First-principles data

* trigonal manganese(IV) oxide (MnO₂) (space group P3̄m1): r2SCAN+U crystallographic density D_x 5.17 g/cm^3, formation energy ΔE_cp relative to the most competing phases 76 meV atom⁻¹; vs observed: MnO2 (phase not stated): density = 5 g/cm³ (298 K)
* cadmium thiogallate (CdGa₂S₄): r2SCAN+rVV10 crystallographic density D_x 4.03 g/cm^3, formation energy ΔE_cp relative to the most competing phases -29 meV atom⁻¹; vs observed: density = 4.03 g/cm³ (defect chalcopyrite)